First-principles data

MoNbSnO6 in No. 102 | r2SCAN+U | maximum phonon frequency: 786 cm⁻¹ | centroid of the phonon DOS: 374 cm⁻¹ | Debye temperature ΘD based on the mean phonon frequency ⟨ω⟩: 717 K | max. phononic bandgap width: 21 cm⁻¹ | zero-point vibrational energy: 69.5 meV atom⁻¹ | specific heat cv at 298 K: 0.418 J/(g K)
ordered AgBSe1.5S0.5 in No. 5 | r²SCAN | maximum phonon frequency: 665 cm⁻¹ | highest long-wavelength LO phonon frequency ωLO: 647 cm⁻¹ | centroid of the phonon DOS: 249 cm⁻¹ | Debye temperature ΘD based on the mean phonon frequency ⟨ω⟩: 478 K | max. phononic bandgap width: 109 cm⁻¹ | zero-point vibrational energy: 46.4 meV atom⁻¹
GdNaO2 in No. 141 | r²SCAN | maximum phonon frequency: 572 cm⁻¹ | highest long-wavelength LO phonon frequency ωLO: 551 cm⁻¹ | centroid of the phonon DOS: 266 cm⁻¹ | Debye temperature ΘD based on the mean phonon frequency ⟨ω⟩: 511 K | max. phononic bandgap width: 0 cm⁻¹ | zero-point vibrational energy: 49.5 meV atom⁻¹
WYO4 in No. 5 | r2SCAN+U | maximum phonon frequency: 860 cm⁻¹ | highest long-wavelength LO phonon frequency ωLO: 860 cm⁻¹ | centroid of the phonon DOS: 360 cm⁻¹ | Debye temperature ΘD based on the mean phonon frequency ⟨ω⟩: 690 K | max. phononic bandgap width: 21 cm⁻¹ | zero-point vibrational energy: 66.9 meV atom⁻¹
ZnH2C4O4 in No. 15 | r²SCAN | maximum phonon frequency: 3203 cm⁻¹ | highest long-wavelength LO phonon frequency ωLO: 3203 cm⁻¹ | centroid of the phonon DOS: 832 cm⁻¹ | Debye temperature ΘD based on the mean phonon frequency ⟨ω⟩: 1596 K | max. phononic bandgap width: 1496 cm⁻¹ | zero-point vibrational energy: 154.7 meV atom⁻¹
CrSrTeO6 in No. 163 | r²SCAN | maximum phonon frequency: 738 cm⁻¹ | highest long-wavelength LO phonon frequency ωLO: 737 cm⁻¹ | centroid of the phonon DOS: 385 cm⁻¹ | Debye temperature ΘD based on the mean phonon frequency ⟨ω⟩: 738 K | max. phononic bandgap width: 21 cm⁻¹ | zero-point vibrational energy: 71.5 meV atom⁻¹
MgSbAsO6 in No. 163 | r²SCAN | maximum phonon frequency: 755 cm⁻¹ | highest long-wavelength LO phonon frequency ωLO: 755 cm⁻¹ | centroid of the phonon DOS: 429 cm⁻¹ | Debye temperature ΘD based on the mean phonon frequency ⟨ω⟩: 823 K | max. phononic bandgap width: 8 cm⁻¹ | zero-point vibrational energy: 79.8 meV atom⁻¹
langasite-type TaAl3Sr3Si2O14 | r²SCAN | maximum phonon frequency: 1050 cm⁻¹ | highest long-wavelength LO phonon frequency ωLO: 1050 cm⁻¹ | centroid of the phonon DOS: 432 cm⁻¹ | Debye temperature ΘD based on the mean phonon frequency ⟨ω⟩: 829 K | max. phononic bandgap width: 29 cm⁻¹ | zero-point vibrational energy: 80.4 meV atom⁻¹
Cu3GeO10P2 in No. 11 | r²SCAN | maximum phonon frequency: 1149 cm⁻¹ | highest long-wavelength LO phonon frequency ωLO: 1149 cm⁻¹ | centroid of the phonon DOS: 453 cm⁻¹ | Debye temperature ΘD based on the mean phonon frequency ⟨ω⟩: 870 K | max. phononic bandgap width: 113 cm⁻¹ | zero-point vibrational energy: 84.3 meV atom⁻¹
yttria (Y2O3) in No. 167 | r²SCAN | maximum phonon frequency: 624 cm⁻¹ | highest long-wavelength LO phonon frequency ωLO: 624 cm⁻¹ | centroid of the phonon DOS: 311 cm⁻¹ | Debye temperature ΘD based on the mean phonon frequency ⟨ω⟩: 596 K | max. phononic bandgap width: 0 cm⁻¹ | zero-point vibrational energy: 57.8 meV atom⁻¹; vs experiment: Y2O3 (cubic, Ia-3): Debye temperature = 465 K (single crystal)
Hf3Mn2S8 in No. 12 | r²SCAN | maximum phonon frequency: 383 cm⁻¹ | centroid of the phonon DOS: 200 cm⁻¹ | Debye temperature ΘD based on the mean phonon frequency ⟨ω⟩: 384 K | max. phononic bandgap width: 8 cm⁻¹ | zero-point vibrational energy: 37.2 meV atom⁻¹ | specific heat cv at 298 K: 0.328 J/(g K)
ordered Mg0.5Cd0.5SnAs2 in No. 82 | r2SCAN+rVV10 | maximum phonon frequency: 299 cm⁻¹ | highest long-wavelength LO phonon frequency ωLO: 299 cm⁻¹ | centroid of the phonon DOS: 159 cm⁻¹ | Debye temperature ΘD based on the mean phonon frequency ⟨ω⟩: 305 K | max. phononic bandgap width: 44 cm⁻¹ | zero-point vibrational energy: 29.5 meV atom⁻¹
copper(I) phosphate (Cu3PO4) in No. 121 | r²SCAN (remark: has imaginary modes; may be too low, without LO-TO splitting) | maximum phonon frequency: 1018 cm⁻¹
scheelite-type sodium periodate in No. 88 | r²SCAN | maximum phonon frequency: 873 cm⁻¹ | highest long-wavelength LO phonon frequency ωLO: 873 cm⁻¹ | centroid of the phonon DOS: 342 cm⁻¹ | Debye temperature ΘD based on the mean phonon frequency ⟨ω⟩: 656 K | max. phononic bandgap width: 414 cm⁻¹ | zero-point vibrational energy: 63.6 meV atom⁻¹
SrNiTeO6 in P312 | r2SCAN+U | maximum phonon frequency: 719 cm⁻¹ | highest long-wavelength LO phonon frequency ωLO: 718 cm⁻¹ | centroid of the phonon DOS: 400 cm⁻¹ | Debye temperature ΘD based on the mean phonon frequency ⟨ω⟩: 767 K | max. phononic bandgap width: 124 cm⁻¹ | zero-point vibrational energy: 74.4 meV atom⁻¹
GaTaO4 in C2/m | r²SCAN | maximum phonon frequency: 1029 cm⁻¹ | highest long-wavelength LO phonon frequency ωLO: 1029 cm⁻¹ | centroid of the phonon DOS: 385 cm⁻¹ | Debye temperature ΘD based on the mean phonon frequency ⟨ω⟩: 739 K | max. phononic bandgap width: 29 cm⁻¹ | zero-point vibrational energy: 71.6 meV atom⁻¹
low-temperature magnesium nickel hydride | r²SCAN | maximum phonon frequency: 1818 cm⁻¹ | centroid of the phonon DOS: 682 cm⁻¹ | Debye temperature ΘD based on the mean phonon frequency ⟨ω⟩: 1308 K | max. phononic bandgap width: 825 cm⁻¹ | zero-point vibrational energy: 126.8 meV atom⁻¹ | specific heat cv at 298 K: 0.889 J/(g K); vs experiment: Debye temperature = 520 K (Ni-site Debye temperature only, from gamma-ray scattering, nuclear resonant photon scattering)
alpha-cobalt(II) sulfate | r2SCAN+U | maximum phonon frequency: 1244 cm⁻¹ | highest long-wavelength LO phonon frequency ωLO: 1243 cm⁻¹ | centroid of the phonon DOS: 497 cm⁻¹ | Debye temperature ΘD based on the mean phonon frequency ⟨ω⟩: 954 K | max. phononic bandgap width: 253 cm⁻¹ | zero-point vibrational energy: 92.5 meV atom⁻¹
H6OF4 in No. 2 | r2SCAN+rVV10 | maximum phonon frequency: 3340 cm⁻¹ | highest long-wavelength LO phonon frequency ωLO: 3340 cm⁻¹ | centroid of the phonon DOS: 994 cm⁻¹ | Debye temperature ΘD based on the mean phonon frequency ⟨ω⟩: 1908 K | max. phononic bandgap width: 450 cm⁻¹ | zero-point vibrational energy: 184.9 meV atom⁻¹
IrTi3Sr4O12 in No. 83 | r²SCAN (remark: may be too low, without LO-TO splitting) | maximum phonon frequency: 831 cm⁻¹
AgTe3 in Im-3m | r2SCAN+rVV10 | maximum phonon frequency: 135 cm⁻¹ | centroid of the phonon DOS: 85 cm⁻¹ | Debye temperature ΘD based on the mean phonon frequency ⟨ω⟩: 164 K | max. phononic bandgap width: 0 cm⁻¹ | zero-point vibrational energy: 15.9 meV atom⁻¹ | specific heat cv at 298 K: 0.200 J/(g K)
ZnLaSbO in No. 129 | r²SCAN (remark: may be too low, without LO-TO splitting) | maximum phonon frequency: 485 cm⁻¹
lithium aluminum layered double hydroxide chloride (LiAl2(OH)6Cl) in No. 193 | r2SCAN+rVV10 | maximum phonon frequency: 3715 cm⁻¹ | centroid of the phonon DOS: 891 cm⁻¹ | Debye temperature ΘD based on the mean phonon frequency ⟨ω⟩: 1709 K | max. phononic bandgap width: 2618 cm⁻¹ | zero-point vibrational energy: 165.7 meV atom⁻¹ | specific heat cv at 298 K: 1.11 J/(g K)
C7H7CoNO6 in No. 15 | r2SCAN+rVV10 | maximum phonon frequency: 3473 cm⁻¹ | highest long-wavelength LO phonon frequency ωLO: 3473 cm⁻¹ | centroid of the phonon DOS: 1001 cm⁻¹ | Debye temperature ΘD based on the mean phonon frequency ⟨ω⟩: 1921 K | max. phononic bandgap width: 1501 cm⁻¹ | zero-point vibrational energy: 186.2 meV atom⁻¹